Computed values

formula, space group, theory, electron effective mass m* [m_e]
C₅H₈N₄OS, P2₁/c, r²SCAN+rVV10, 6.40
beta-LiAsSe₂, -, r2SCAN, 0.36
Tl2HfBr6, R-3, r²SCAN+rVV10, 1.90
LaLuO₃, R-3c, r2SCAN, 8.10